Relaxed structures from a DFT study of an O vacancy near the interface of amorphous HfO2 on amorphous In2O3

They can include metastable forms and reference structures, such as a clean host or a free molecule. Learned potentials proposed many of the starting structures, and made any amorphous part.

A periodic cell (Hf40In52O157, charge +2), relaxed in r2SCAN:
249
Lattice="11 0 0 0 11 0 0 0 26.2338" pbc="T T T"
O 10.893 9.551 0.017
Hf 5.381 5.574 0.172
Hf 7.72 8.259 0.232
O 5.844 9.575 0.235
O 9.509 7.264 0.312
O 10.911 4.618 0.384
In 9.809 0.283 0.635
O 1.077 0.897 0.559
O 3.764 6.606 0.587
O 7.707 0.951 0.735
In 1.685 5.766 0.719
O 2.678 3.765 0.983
O 2.782 9.742 1.159
In 5.716 0.456 1.374
In 0.724 2.951 1.359
In 4.364 8.423 1.454
O 3.762 1.364 1.581
O 8.664 9.503 1.671
O 6.519 7.544 1.816
O 9.892 2.045 1.872
In 10.648 8.465 1.932
In 7.921 2.922 1.972
O 5.518 4.797 2
O 1.379 7.346 2.177
In 2.124 0.237 2.473
O 6.077 2.164 2.614
In 4.184 3.195 2.637
O 0.916 4.823 2.847
O 8.146 4.749 3.148
O 0.183 10.29 3.108
O 5.606 10.278 3.201
O 1.312 2.033 3.277
In 7.421 9.185 3.309
In 6.348 6.098 3.411
O 4.242 7.579 3.447
In 10.09 5.485 3.592
O 9.755 7.569 3.679
In 2.357 6.544 3.793
In 10.272 1.493 3.914
O 8.245 1.994 4.016
O 3.448 4.623 4.11
In 6.329 1 4.54
O 2.666 10.644 4.523
O 4.298 2.096 4.584
In 1.544 3.682 4.596
O 6.93 7.684 4.642
O 10.355 3.558 4.822
In 4.221 9.136 4.896
O 7.892 10.42 4.965
In 0.782 9.697 5.071
In 8.121 3.758 5.221
O 2.229 8.133 5.306
O 6.29 5.137 5.375
O 1.183 5.687 5.485
In 8.809 7.703 5.639
O 10.736 0.575 5.722
O 9.102 5.651 5.683
In 4.721 3.787 5.769
In 3.256 0.986 6.12
O 6.654 2.496 6.09
O 5.108 10.776 6.086
O 1.89 2.67 6.39
O 10.311 8.964 6.468
In 9.007 10.712 6.673
In 10.689 4.901 6.824
O 4.551 8.136 6.836
In 5.9 6.535 6.956
In 2.502 6.778 6.952
O 4.048 5.325 7.12
O 7.475 8.162 7.264
In 0.423 1.678 7.548
O 4.263 2.48 7.466
O 9.91 3.139 7.623
O 1.955 10.996 7.61
In 5.813 9.637 7.805
In 6.152 1.748 8.005
O 7.511 0.112 8.141
O 1.427 5.069 8.104
O 10.202 0.171 8.43
O 1.442 7.705 8.448
In 2.972 3.771 8.509
O 9.582 5.937 8.519
In 0.46 9.474 8.57
O 7.12 3.28 8.917
O 4.813 0.265 8.999
O 6.391 6.31 8.987
In 8.19 7.459 9.131
O 1.595 2.256 9.379
In 9.082 3.818 9.447
In 2.755 0.491 9.597
In 0.463 6.203 9.562
O 9.711 8.829 9.695
O 6.33 9.18 9.784
In 8.76 0.027 10.046
O 4.116 4.199 10.152
In 6.109 4.585 10.152
O 1.534 9.976 10.376
O 9.569 1.936 10.63
O 10.679 4.574 10.571
In 5.418 10.898 11.033
In 5.689 7.736 11.109
In 0.49 2.757 11.193
O 3.611 7.276 11.187
O 7.904 4.254 11.305
O 7.957 7.349 11.275
O 3.647 0.894 11.462
O 0.657 7.022 11.457
O 7.191 0.808 11.554
In 9.846 8.184 11.805
In 2.093 8.562 11.796
O 5.802 5.823 11.897
O 1.963 4.154 11.968
In 3.72 5.285 12.004
O 9.143 10.172 11.994
In 8.34 2.497 12.375
O 5.745 9.381 12.504
In 7.826 5.794 12.744
O 0.989 1.451 12.855
In 0.31 5.343 12.894
In 3.04 2.225 12.997
O 10.228 3.56 13.015
O 4.545 3.586 13.12
O 0.33 8.973 13.268
In 7.433 10.218 13.318
O 9.629 6.729 13.388
In 10.533 10.861 13.425
O 3.164 9.036 13.503
O 9.226 1.379 13.996
O 7.098 2.983 14.049
O 3.955 6.009 14.169
O 1.522 3.861 14.463
O 3.698 0.971 14.593
O 6.986 5.514 14.588
Hf 0.1 2.557 14.674
O 0.878 6.39 14.705
O 8.907 9.297 14.663
Hf 5.468 4.09 14.8
Hf 4.301 7.978 14.795
In 2.285 10.417 14.786
O 6.935 0.212 15.108
O 6.212 8.047 15.056
Hf 10.53 7.898 15.151
O 0.538 0.474 15.255
Hf 2.459 5.376 15.549
Hf 7.966 2.092 15.66
O 9.595 3.503 15.683
O 1.253 8.831 15.756
O 3.633 3.735 15.952
O 3.901 9.673 16.131
Hf 4.931 0.588 16.218
O 9.223 6.427 16.217
O 5.926 2.523 16.268
Hf 7.145 6.722 16.288
O 3.365 7.115 16.391
Hf 8.184 9.991 16.527
O 9.216 0.737 16.638
O 0.868 2.447 16.696
O 5.689 5.309 16.664
O 9.954 8.984 16.971
Hf 9.364 4.678 17.309
O 1.824 5 17.419
O 7.266 8.39 17.445
Hf 2.342 8.521 17.432
Hf 0.139 0.768 17.479
O 8.01 3.168 17.532
O 6.361 10.853 17.48
O 3.586 1.057 17.601
Hf 2.603 3.054 17.671
Hf 6.244 3.983 18.019
O 0.811 7.396 18.133
O 1.363 10.265 18.085
O 7.65 5.608 18.222
O 4.442 3.32 18.576
O 10.628 4.444 18.782
O 8.563 10.149 18.817
O 1.508 1.617 19.007
Hf 10.229 8.6 18.988
O 10.064 1.542 19.051
Hf 6.564 9.66 19.077
O 3.239 8.998 19.253
Hf 2.935 0.109 19.448
Hf 1.283 5.768 19.368
O 5.843 7.859 19.531
O 2.155 3.839 19.649
O 3.222 6.2 19.648
O 9.04 7.272 19.821
O 4.992 10.759 19.868
Hf 0.236 2.914 20.142
O 6.134 4.492 20.078
Hf 7.155 6.411 20.22
Hf 8.945 0.541 20.427
O 10.553 9.981 20.401
Hf 4.11 3.657 20.527
O 7.226 1.791 20.588
O 0.478 7.502 20.607
Hf 4.056 7.611 20.622
O 3.666 1.683 20.82
O 7.202 10.233 21.022
O 0.323 4.942 21.167
O 9.59 2.474 21.337
O 8.461 5.146 21.28
O 1.993 10.697 21.265
Hf 5.644 0.772 21.519
O 5.507 6.592 21.631
Hf 7.487 3.479 21.815
Hf 9.896 6.562 21.85
Hf 0.89 9.1 21.842
O 1.097 2.463 21.994
O 3.213 4.716 21.976
O 7.834 7.59 21.976
O 5.4 2.863 22.13
O 2.781 7.986 22.142
O 9.283 0.144 22.39
O 10.019 8.54 22.682
O 4.281 10.909 22.718
Hf 2.507 1.072 22.825
Hf 8.036 9.563 22.879
Hf 1.326 4.464 23.012
O 0.551 6.447 23.243
Hf 10.252 1.769 23.275
O 6.524 4.748 23.255
O 6.788 0.308 23.497
O 8.244 2.776 23.497
Hf 6.631 6.758 23.452
Hf 4.47 4.401 23.579
O 6.187 8.796 23.659
O 0.829 0.555 23.79
O 3.007 2.834 23.808
O 9.068 6.315 23.903
O 1.18 9.004 23.9
O 10.768 3.648 23.987
Hf 2.665 7.308 24.133
O 4.686 6.379 24.191
O 2.527 5.247 24.456
Hf 5.054 10.315 24.531
Hf 10.458 7.893 24.732
O 8.593 9.073 24.808
O 3.154 0.446 24.851
O 9.373 1.129 25.017
O 3.55 8.932 24.976
Hf 7.436 1.777 25.075
In 9.372 4.709 25.243
O 5.481 1.169 25.544
O 4.939 3.878 25.497
O 6.896 6.613 25.563
O 1.246 7.333 25.646
Hf 1.797 10.139 25.589
In 3.506 2.274 25.864
O 7.843 3.592 26.14

A periodic cell (Hf40In52O157), relaxed in r2SCAN:
249
Lattice="11 0 0 0 11 0 0 0 26.2338" pbc="T T T"
O 10.915 9.503 0.015
Hf 5.39 5.519 0.191
Hf 7.749 8.226 0.241
O 5.881 9.507 0.211
O 9.535 7.194 0.275
O 0.006 4.601 0.361
O 1.123 0.839 0.546
In 9.85 0.252 0.593
O 3.813 6.588 0.632
O 7.748 0.905 0.71
In 1.729 5.79 0.772
O 2.747 3.733 0.97
O 2.844 9.68 1.139
In 5.773 0.385 1.37
In 0.794 2.932 1.361
O 3.813 1.301 1.564
In 4.445 8.394 1.554
O 8.7 9.452 1.668
O 9.947 2.014 1.811
O 6.606 7.493 1.873
In 7.974 2.882 1.986
O 5.58 4.736 1.995
In 10.662 8.445 1.979
O 1.401 7.351 2.242
In 2.183 0.176 2.463
O 6.124 2.103 2.588
In 4.225 3.127 2.638
O 0.997 4.817 2.837
O 8.263 4.705 3.075
O 5.671 10.156 3.148
O 0.229 10.263 3.13
O 1.396 1.994 3.248
In 6.528 5.969 3.417
In 7.498 9.035 3.358
O 4.269 7.524 3.498
In 10.157 5.44 3.63
O 9.709 7.531 3.696
In 10.334 1.408 3.837
In 2.39 6.509 3.865
O 8.297 1.917 3.991
O 3.492 4.54 4.121
In 6.376 0.914 4.501
O 2.743 10.564 4.489
O 4.371 1.993 4.571
In 1.571 3.638 4.612
O 10.425 3.459 4.703
O 6.986 7.554 4.756
O 7.897 10.345 4.942
In 4.291 9.041 4.973
In 0.872 9.684 5.127
O 6.419 4.938 5.306
In 8.314 3.586 5.352
O 2.292 8.089 5.407
O 1.231 5.624 5.519
O 10.746 0.539 5.678
In 4.778 3.715 5.727
O 9.191 5.543 5.697
In 8.886 7.585 5.769
In 3.281 0.893 6.11
O 6.765 2.366 6.113
O 5.166 10.68 6.122
O 1.895 2.604 6.406
O 10.352 8.931 6.476
In 9.025 10.662 6.619
In 6.074 6.326 6.905
O 4.657 7.96 6.908
In 10.763 4.944 6.98
In 2.649 6.746 7.064
O 4.202 5.233 7.156
O 4.291 2.414 7.38
O 9.684 3.103 7.41
In 0.382 1.627 7.489
O 7.444 7.926 7.471
O 1.913 10.892 7.519
In 6.096 1.489 7.836
In 5.809 9.438 7.948
O 1.584 5.032 8.113
O 7.504 10.886 8.127
O 10.181 6.533 8.24
O 10.235 0.093 8.367
In 2.988 3.604 8.465
In 0.375 9.212 8.544
O 7.168 5.307 8.601
O 1.767 7.704 8.679
O 4.656 0.146 8.837
In 8.408 7.059 9.14
In 8.723 3.434 9.305
O 1.53 2.181 9.35
In 2.606 0.326 9.543
O 6.767 2.418 9.56
In 0.753 6.052 9.73
O 9.586 8.834 9.717
In 8.812 10.845 9.926
O 10.404 4.416 9.967
In 6.024 4.39 10.142
O 6.167 9.38 10.111
O 4.024 4.095 10.178
O 1.29 9.985 10.443
In 5.565 0.393 10.725
O 9.432 1.777 10.67
In 0.36 2.929 11.07
O 7.857 7.245 11.177
O 3.532 7.317 11.25
O 7.828 4.196 11.284
In 5.596 7.832 11.337
O 3.635 0.796 11.351
O 1.626 4.725 11.512
O 0.452 7.14 11.473
O 5.712 5.777 11.753
In 9.663 8.228 11.823
In 1.991 8.589 11.82
In 3.613 5.298 11.965
O 8.919 10.215 12.022
O 6.771 0.887 12.262
In 8.21 2.477 12.372
O 1.007 1.622 12.713
In 7.72 5.737 12.737
In 3.142 2.027 12.923
O 10.197 3.665 12.859
In 0.21 5.497 12.98
O 4.371 3.627 13.133
In 10.52 0.037 13.17
O 5.79 8.739 13.208
O 0.147 9.075 13.303
O 9.481 6.773 13.406
In 7.251 10.19 13.426
O 3.07 9.031 13.548
O 9.234 1.516 13.964
O 7.117 3.362 14.078
O 3.999 6.058 14.186
O 1.49 4.033 14.275
O 3.666 0.963 14.607
Hf 0.11 2.659 14.577
O 6.787 5.921 14.577
O 0.792 6.511 14.735
Hf 5.362 4.296 14.801
Hf 4.458 8.089 14.767
O 8.687 9.231 14.764
In 2.212 10.414 14.825
O 0.481 0.546 15.079
Hf 10.452 8.05 15.144
O 6.89 0.374 15.172
Hf 2.402 5.508 15.531
Hf 7.935 2.229 15.604
O 9.642 3.634 15.621
O 6.125 8.369 15.837
O 1.192 8.845 15.765
O 3.567 3.852 15.924
O 3.839 9.748 16.096
Hf 4.909 0.621 16.218
O 5.894 2.617 16.255
O 9.267 6.543 16.282
O 3.317 7.191 16.345
Hf 7.167 6.825 16.423
Hf 8.096 10.104 16.55
O 9.136 0.862 16.581
O 0.877 2.44 16.588
O 5.691 5.366 16.689
O 10.07 9.439 16.94
Hf 9.399 4.741 17.286
Hf 0.089 0.746 17.385
O 1.717 5.064 17.375
Hf 2.271 8.526 17.433
O 8.029 3.243 17.465
O 6.231 10.689 17.477
O 3.657 1.179 17.633
Hf 2.551 3.124 17.642
O 7.833 8.365 17.754
O 1.546 10.419 17.887
Hf 6.235 4.008 17.996
O 7.651 5.625 18.235
O 0.655 7.497 18.17
O 4.391 3.457 18.537
O 10.6 4.447 18.793
Hf 9.916 8.612 18.824
O 8.457 10.381 18.81
O 1.497 1.67 18.944
O 10.089 1.531 19.023
Hf 6.552 9.652 19.136
O 3.178 9.025 19.247
Hf 2.923 0.144 19.39
Hf 1.203 5.823 19.395
O 5.831 7.816 19.414
O 2.124 3.889 19.628
O 3.146 6.268 19.588
O 9.069 7.169 19.903
O 4.969 10.726 19.897
Hf 0.241 2.914 20.123
O 6.13 4.473 20.079
Hf 7.146 6.392 20.24
O 10.494 9.873 20.256
Hf 8.937 0.589 20.415
Hf 4.088 3.647 20.508
O 7.203 1.779 20.568
Hf 4.034 7.635 20.571
O 0.527 7.399 20.704
O 3.658 1.689 20.784
O 7.185 10.214 21.049
O 0.297 4.905 21.188
O 1.932 10.722 21.208
O 9.58 2.474 21.312
O 8.437 5.118 21.297
Hf 5.633 0.755 21.538
O 5.499 6.639 21.595
Hf 7.459 3.464 21.811
Hf 0.858 9.08 21.768
Hf 9.892 6.526 21.861
O 1.091 2.453 21.978
O 3.208 4.713 21.952
O 7.823 7.582 21.984
O 5.381 2.839 22.13
O 2.791 7.998 22.108
O 9.327 0.106 22.35
O 10.024 8.517 22.664
O 4.262 10.887 22.707
Hf 2.482 1.04 22.815
Hf 8.054 9.546 22.879
Hf 1.317 4.433 23.023
O 6.497 4.746 23.217
Hf 10.242 1.76 23.259
O 0.545 6.403 23.299
O 6.787 0.292 23.474
O 8.22 2.729 23.468
Hf 6.621 6.749 23.46
Hf 4.452 4.382 23.573
O 6.2 8.783 23.651
O 0.815 0.559 23.781
O 2.992 2.807 23.795
O 9.052 6.298 23.901
O 1.183 8.991 23.855
O 10.745 3.633 23.985
Hf 2.667 7.288 24.087
O 4.678 6.368 24.16
O 2.549 5.224 24.436
Hf 5.061 10.28 24.526
Hf 10.487 7.873 24.723
O 3.153 0.406 24.841
O 8.612 9.046 24.807
O 3.568 8.9 24.922
O 9.37 1.09 24.98
Hf 7.445 1.768 25.08
In 9.413 4.749 25.3
O 5.5 1.123 25.54
O 4.966 3.837 25.469
O 6.878 6.59 25.573
Hf 1.834 10.063 25.599
O 1.306 7.355 25.652
In 3.53 2.223 25.859
O 7.889 3.564 26.129

A periodic cell (Hf40In52O157), relaxed in r2SCAN:
249
Lattice="11 0 0 0 11 0 0 0 26.2338" pbc="T T T"
O 10.903 9.49 0.027
Hf 5.437 5.501 0.227
Hf 7.738 8.199 0.235
O 5.865 9.492 0.236
O 9.533 7.175 0.276
O 0.003 4.574 0.385
In 9.858 0.237 0.612
O 1.107 0.828 0.562
O 3.829 6.537 0.62
O 7.754 0.87 0.732
In 1.755 5.746 0.693
O 2.741 3.7 0.985
O 2.825 9.666 1.14
In 5.762 0.36 1.384
In 0.787 2.91 1.391
In 4.404 8.352 1.532
O 3.804 1.278 1.587
O 8.669 9.37 1.713
O 6.548 7.414 1.828
O 9.936 1.984 1.861
In 7.966 2.853 2.005
O 5.584 4.673 2.018
In 10.661 8.373 1.956
O 1.419 7.288 2.18
In 2.156 0.147 2.468
O 6.123 2.056 2.623
In 4.221 3.09 2.668
O 8.317 4.732 2.924
O 1.019 4.766 2.871
O 0.195 10.223 3.1
O 5.625 10.15 3.194
O 1.384 1.953 3.272
In 6.593 5.889 3.397
In 7.427 9.024 3.364
O 4.214 7.54 3.485
In 10.167 5.356 3.634
In 2.367 6.468 3.837
O 9.881 7.47 3.766
In 10.312 1.39 3.883
O 8.274 1.95 4.058
O 3.514 4.49 4.155
In 6.35 0.895 4.541
O 2.661 10.547 4.521
O 4.355 1.94 4.616
In 1.592 3.591 4.634
O 10.441 3.41 4.749
O 7.067 7.473 4.684
O 7.857 10.344 4.938
In 4.215 9.038 4.976
In 0.775 9.603 5.078
O 6.453 4.849 5.299
O 2.213 8.057 5.37
In 8.334 3.495 5.52
O 1.275 5.571 5.539
O 10.684 0.474 5.703
O 9.203 5.462 5.683
In 4.8 3.636 5.785
In 8.937 7.504 5.754
In 3.199 0.845 6.151
O 6.725 2.284 6.213
O 5.049 10.633 6.239
O 1.831 2.55 6.432
O 10.32 8.908 6.497
In 8.944 10.572 6.669
O 4.613 7.84 6.753
In 6.089 6.274 6.87
In 10.789 4.894 6.98
In 2.652 6.711 7.035
O 4.239 5.157 7.18
O 4.223 2.314 7.44
O 9.63 3.097 7.426
O 7.489 7.815 7.37
In 0.324 1.574 7.53
O 1.86 10.891 7.638
In 5.99 1.289 7.87
O 1.601 5.016 8.114
O 7.383 10.708 8.117
O 10.182 6.479 8.204
In 5.629 9.226 8.172
O 10.098 0.12 8.401
In 2.979 3.579 8.511
O 7.248 5.223 8.558
O 1.724 7.708 8.607
In 0.398 9.296 8.584
O 4.66 0.053 9.1
In 8.432 7.062 9.091
In 8.675 3.468 9.339
O 1.478 2.19 9.357
O 6.633 2.421 9.553
In 2.63 0.385 9.67
In 0.758 6.065 9.707
O 9.594 8.854 9.679
O 10.406 4.414 9.968
In 8.615 10.818 9.987
In 6.008 4.494 10.113
O 4.019 4.19 10.162
O 1.313 10.013 10.471
O 9.321 1.837 10.649
In 5.552 0.94 10.91
O 6.671 10.119 10.878
In 5.6 8.125 11.04
In 0.33 2.912 11.079
O 7.862 7.373 11.082
O 3.507 7.445 11.193
O 7.783 4.309 11.293
O 3.564 1.202 11.402
O 0.424 7.165 11.429
O 1.643 4.759 11.509
O 5.692 5.998 11.584
In 9.666 8.299 11.793
In 3.645 5.443 11.935
In 1.963 8.614 11.87
O 9.033 10.308 12.047
O 6.72 1.267 12.542
In 8.277 2.654 12.451
O 0.927 1.612 12.733
In 7.571 5.963 12.677
O 10.221 3.704 12.873
In 0.173 5.543 12.912
In 3.01 2.31 13.096
O 4.485 3.742 13.091
O 5.829 8.663 13.124
In 7.171 10.289 13.187
In 10.492 0.018 13.305
O 0.199 9.057 13.289
O 9.435 6.819 13.354
O 3.127 9.086 13.541
O 9.267 1.589 14.019
O 3.926 6.115 14.11
O 7.22 3.528 14.21
O 1.627 3.912 14.195
O 6.626 6.074 14.528
O 3.641 1.04 14.62
Hf 0.119 2.667 14.6
O 0.74 6.421 14.726
Hf 4.544 8.092 14.671
O 8.739 9.312 14.652
Hf 5.403 4.327 14.801
In 2.25 10.438 14.825
O 6.893 0.362 15.14
O 0.503 0.553 15.131
Hf 10.431 8.055 15.113
Hf 2.419 5.527 15.501
Hf 7.942 2.212 15.621
O 9.697 3.651 15.662
O 1.205 8.822 15.715
O 6.193 8.454 15.807
O 3.596 3.884 15.914
O 3.868 9.758 16.075
Hf 4.929 0.628 16.193
O 9.21 6.539 16.235
O 5.904 2.611 16.265
O 3.357 7.185 16.313
Hf 7.147 6.852 16.424
Hf 8.074 10.069 16.462
O 9.144 0.825 16.587
O 0.908 2.46 16.593
O 5.72 5.367 16.694
O 10.035 9.339 16.876
Hf 9.397 4.759 17.291
Hf 0.104 0.777 17.386
O 1.75 5.078 17.363
Hf 2.294 8.527 17.376
O 8.052 3.241 17.48
O 6.257 10.723 17.476
O 3.671 1.179 17.631
Hf 2.58 3.14 17.635
O 7.813 8.368 17.752
O 1.529 10.418 17.859
Hf 6.255 4.001 18
O 7.654 5.631 18.247
O 0.679 7.5 18.152
O 4.408 3.463 18.542
O 10.618 4.464 18.788
Hf 9.922 8.619 18.802
O 8.497 10.364 18.809
O 1.506 1.675 18.944
O 10.092 1.553 19.028
Hf 6.58 9.664 19.112
O 3.174 9.026 19.212
Hf 2.931 0.146 19.364
Hf 1.224 5.834 19.377
O 5.843 7.829 19.407
O 2.138 3.893 19.625
O 3.17 6.258 19.603
O 9.079 7.182 19.897
O 4.971 10.71 19.899
Hf 0.25 2.927 20.122
O 6.143 4.47 20.086
Hf 7.153 6.399 20.231
O 10.519 9.878 20.245
Hf 8.953 0.585 20.412
Hf 4.097 3.66 20.511
Hf 4.045 7.659 20.547
O 7.215 1.779 20.575
O 0.539 7.399 20.692
O 3.678 1.693 20.772
O 7.196 10.22 21.047
O 0.305 4.905 21.188
O 1.949 10.728 21.207
O 9.592 2.477 21.324
O 8.443 5.123 21.297
Hf 5.634 0.757 21.523
O 5.502 6.645 21.579
Hf 0.865 9.085 21.749
Hf 7.467 3.466 21.815
Hf 9.908 6.525 21.848
O 1.102 2.455 21.983
O 3.211 4.708 21.973
O 7.827 7.583 21.987
O 5.387 2.841 22.134
O 2.804 8.017 22.092
O 9.339 0.104 22.354
O 10.03 8.515 22.656
O 4.275 10.902 22.72
Hf 2.486 1.041 22.814
Hf 8.058 9.545 22.877
Hf 1.322 4.432 23.024
O 6.5 4.745 23.223
Hf 10.248 1.762 23.265
O 0.581 6.414 23.278
Hf 6.596 6.754 23.437
O 6.799 0.284 23.497
O 8.222 2.721 23.479
Hf 4.459 4.373 23.587
O 6.197 8.785 23.659
O 0.826 0.565 23.794
O 3.006 2.799 23.809
O 1.181 8.999 23.845
O 9.101 6.289 23.904
O 10.751 3.635 23.993
O 4.659 6.373 24.125
Hf 2.665 7.286 24.059
O 2.534 5.218 24.47
Hf 5.06 10.279 24.53
Hf 10.487 7.862 24.707
O 8.608 9.031 24.811
O 3.155 0.399 24.859
O 3.562 8.892 24.923
O 9.384 1.087 24.998
Hf 7.457 1.745 25.085
In 9.41 4.738 25.314
O 4.969 3.843 25.49
O 6.89 6.57 25.543
O 5.505 1.116 25.564
O 1.305 7.359 25.636
Hf 1.823 10.053 25.588
In 3.538 2.214 25.87
O 7.886 3.543 26.141

A periodic cell (Hf40In52O157, charge +1, net moment 1 μB), relaxed in r2SCAN:
249
Lattice="11 0 0 0 11 0 0 0 26.2338" pbc="T T T"
O 10.888 9.468 0.041
O 0.054 4.504 0.176
Hf 5.33 5.463 0.183
O 9.511 7.168 0.308
Hf 7.751 8.179 0.276
O 5.824 9.469 0.281
In 9.793 0.206 0.545
O 1.125 0.803 0.537
O 7.719 0.879 0.68
O 3.733 6.506 0.656
In 1.634 5.744 0.841
O 2.775 3.663 0.982
O 2.738 9.611 1.167
In 0.77 2.885 1.311
In 5.787 0.348 1.4
In 4.362 8.339 1.449
O 3.821 1.221 1.602
O 8.677 9.479 1.671
O 9.945 1.942 1.771
In 7.997 2.837 1.955
O 5.561 4.75 2.021
O 6.645 7.475 1.956
In 10.619 8.49 2.038
O 1.23 7.245 2.36
In 2.173 0.139 2.478
O 6.113 2.128 2.538
In 4.213 3.121 2.605
O 0.838 4.653 2.674
O 8.348 4.636 3.061
O 0.266 10.238 3.244
O 1.406 1.954 3.252
O 5.822 10.243 3.307
In 6.678 5.843 3.413
O 4.144 7.729 3.45
In 7.505 8.919 3.382
O 9.489 7.558 3.643
In 10.183 5.51 3.693
In 10.345 1.338 3.782
O 8.283 1.777 3.909
In 2.383 6.655 3.97
O 3.376 4.636 4.065
In 6.387 0.983 4.493
In 1.466 3.664 4.517
O 2.81 10.629 4.541
O 4.49 2.128 4.604
O 10.361 3.39 4.65
O 6.815 7.377 4.837
In 4.382 9.143 4.97
O 0.898 5.676 5.208
O 8.159 9.827 5.151
O 6.514 4.641 5.347
In 0.956 9.821 5.309
In 8.411 3.506 5.412
O 2.349 8.125 5.557
O 10.731 0.647 5.705
In 4.579 3.946 5.671
O 9.11 5.683 5.766
In 8.904 7.83 5.77
In 3.371 1.012 6.111
O 5.259 10.81 6.137
O 7.468 1.764 6.302
O 1.987 2.756 6.376
O 10.494 8.996 6.575
In 8.914 10.992 6.659
In 6.27 6.374 6.762
O 4.769 8.11 6.911
In 10.774 5.195 6.979
O 4.331 5.46 7.105
O 4.431 2.599 7.326
In 2.904 7.043 7.299
O 1.968 0.027 7.438
In 0.422 1.741 7.448
O 9.81 3.283 7.398
O 7.493 7.99 7.511
In 6.137 1.554 7.873
O 1.702 5.243 7.985
In 5.882 9.505 7.983
O 7.493 10.889 8.341
O 10.247 0.211 8.363
In 2.986 3.68 8.423
O 10.296 6.715 8.356
O 7.268 5.388 8.585
In 0.275 9.175 8.574
O 4.649 0.281 8.844
O 1.869 7.858 8.864
In 8.438 7.13 9.174
O 1.564 2.27 9.312
In 8.784 3.56 9.272
In 2.56 0.369 9.515
O 6.877 2.606 9.462
In 0.879 6.083 9.762
O 9.546 8.921 9.777
O 10.499 4.475 9.923
In 8.891 10.956 9.98
O 4.052 4.226 10.092
In 6.068 4.479 10.095
O 5.944 9.324 10.113
O 1.231 10.057 10.436
O 9.462 1.877 10.67
In 5.441 0.28 10.79
In 0.366 2.972 11.079
O 7.843 7.302 11.206
O 7.877 4.27 11.269
O 3.508 7.301 11.278
O 3.542 0.799 11.372
In 5.568 7.805 11.399
O 1.651 4.751 11.501
O 0.448 7.171 11.48
O 5.727 5.766 11.775
In 1.986 8.634 11.786
In 9.665 8.268 11.859
In 3.632 5.292 11.981
O 8.941 10.265 12.041
O 6.81 0.878 12.131
In 8.202 2.527 12.348
O 0.978 1.653 12.709
In 7.746 5.76 12.752
O 10.2 3.72 12.855
In 3.091 2.05 12.965
In 0.228 5.535 12.984
O 4.368 3.616 13.113
In 10.519 0.053 13.213
O 5.77 8.812 13.205
O 0.161 9.097 13.31
O 9.491 6.804 13.421
In 7.262 10.231 13.416
O 3.062 9.038 13.528
O 9.226 1.554 13.942
O 7.096 3.34 14.052
O 4.012 6.059 14.19
O 1.506 4.033 14.254
O 3.652 0.959 14.607
Hf 0.097 2.689 14.581
O 6.805 5.9 14.583
O 8.698 9.261 14.743
Hf 5.359 4.294 14.797
O 0.79 6.507 14.755
Hf 4.444 8.112 14.778
In 2.205 10.403 14.827
O 0.489 0.569 15.082
O 6.881 0.385 15.153
Hf 10.441 8.054 15.16
Hf 2.409 5.51 15.539
Hf 7.93 2.234 15.598
O 9.621 3.652 15.613
O 6.134 8.365 15.81
O 1.185 8.845 15.769
O 3.562 3.843 15.913
O 3.841 9.747 16.086
Hf 4.899 0.626 16.22
O 5.89 2.619 16.247
O 9.254 6.548 16.29
O 3.313 7.2 16.344
Hf 7.155 6.817 16.432
Hf 8.082 10.1 16.543
O 9.13 0.856 16.561
O 0.853 2.46 16.588
O 5.679 5.358 16.684
O 10.049 9.417 16.935
Hf 9.383 4.742 17.294
Hf 0.084 0.749 17.38
O 1.727 5.067 17.379
Hf 2.246 8.509 17.45
O 8.02 3.237 17.465
O 6.221 10.683 17.464
O 3.641 1.171 17.628
Hf 2.542 3.118 17.641
O 7.806 8.357 17.75
O 1.531 10.407 17.882
Hf 6.225 4.002 17.997
O 7.635 5.618 18.242
O 0.634 7.485 18.181
O 4.382 3.445 18.532
O 10.593 4.436 18.787
Hf 9.89 8.599 18.829
O 8.439 10.368 18.799
O 1.482 1.657 18.93
O 10.075 1.508 19.015
Hf 6.532 9.634 19.129
O 3.16 9.01 19.252
Hf 2.905 0.125 19.391
Hf 1.193 5.808 19.406
O 5.811 7.8 19.427
O 2.113 3.87 19.623
O 3.129 6.262 19.605
O 9.039 7.166 19.916
O 4.952 10.711 19.885
Hf 0.225 2.894 20.116
O 6.112 4.457 20.085
Hf 7.119 6.381 20.263
O 10.47 9.851 20.264
Hf 8.918 0.562 20.407
Hf 4.075 3.615 20.506
O 7.179 1.748 20.562
Hf 4.014 7.626 20.596
O 0.506 7.379 20.723
O 3.637 1.658 20.788
O 7.162 10.176 21.048
O 0.286 4.885 21.182
O 1.914 10.686 21.204
O 9.56 2.442 21.297
O 8.424 5.096 21.296
Hf 5.616 0.724 21.537
O 5.475 6.631 21.62
Hf 7.437 3.44 21.796
Hf 0.834 9.055 21.789
O 3.194 4.673 21.944
Hf 9.868 6.504 21.87
O 1.08 2.416 21.96
O 7.8 7.552 22.006
O 5.364 2.805 22.128
O 2.767 7.967 22.14
O 9.292 0.072 22.342
O 10 8.491 22.686
O 4.243 10.841 22.706
Hf 2.462 1.008 22.807
Hf 8.031 9.512 22.89
Hf 1.294 4.4 23.012
Hf 10.217 1.717 23.233
O 6.474 4.722 23.209
O 0.5 6.362 23.321
O 6.758 0.259 23.474
O 8.186 2.701 23.453
Hf 6.605 6.715 23.494
Hf 4.426 4.342 23.57
O 6.179 8.75 23.682
O 0.79 0.511 23.76
O 2.975 2.762 23.799
O 10.69 3.598 23.901
O 8.998 6.274 23.92
O 1.159 8.941 23.886
Hf 2.637 7.245 24.122
O 4.664 6.321 24.207
O 2.537 5.185 24.408
Hf 5.028 10.245 24.525
Hf 10.46 7.822 24.749
O 3.127 0.358 24.834
O 8.584 9.011 24.831
O 9.334 1.066 24.953
O 3.551 8.85 24.981
Hf 7.4 1.738 25.057
In 9.383 4.671 25.242
O 5.471 1.065 25.548
O 4.964 3.773 25.461
O 6.824 6.565 25.627
Hf 1.794 10.037 25.606
O 1.275 7.301 25.69
In 3.519 2.157 25.868
O 7.865 3.528 26.117
